{"compound": "reaction PtO(MeCp)* → Pt(MeCp)* + O* on Pt(111)", "method": "harmonic transition-state theory on r2SCAN+rVV10//rev-vdW-DF2", "remark": "the same calculation in rev-vdW-DF2 missed its lab check on barriers", "300 °C reverse rate constant per site at unit coverages, log10(k/s⁻¹)": 7.1}
{"compound": "hydrogen-passivated germanium (001) surface with 2×1 periodicity", "system": "reaction H* + H* → H2(g) (recombinative desorption) at neighbouring atoms of two dimers in one row (Ge-H and Si-H), in-plane supercell area 2.56 nm²", "method": "transition-state theory on r2SCAN+rVV10", "remark": "this method missed its lab check on barriers", "log₁₀ of the first-order rate constant for barrier crossing at 300 °C, in s⁻¹": -3.8, "log₁₀ of the first-order rate constant for barrier crossing at 400 °C, in s⁻¹": -1.3, "log₁₀ of the first-order rate constant for barrier crossing at 500 °C, in s⁻¹": 0.7}
{"compound": "Al₃Sc", "space_group": "Pm-3m", "system": "freestanding (111) thin film (t = 0.71 nm), slab of 3 atomic layers, ordered H adlayer (3.5 atoms/nm²) on the top surface, 300 K, transport along [1-21]", "method": "RPBE on rescaled r2SCAN geometries", "remark": "not checked against measurements; for the clean film: very sensitive to the Fermi level", "ballistic conductance relative to the clean film along the same crystal direction": 1.22}
{"compound": "an N vacancy near the interface of pseudomorphic Al0.5Ga0.5N on GaN(0001)", "system": "3.6 Å into the GaN from interface 2, the N face, (000-1), of GaN against Al0.5Ga0.5N, at a site bonded to 4 Ga", "method": "HSE", "remark": "one site in one model", "net spin moment, q = 0 [μB]": 1, "smallest Ga-Ga interatomic distance across the vacant site (charge state 0) [Å]": 2.92, "maximum Hirshfeld spin moment on a single atom (Ga), charge state 0 [μB]": 0.16}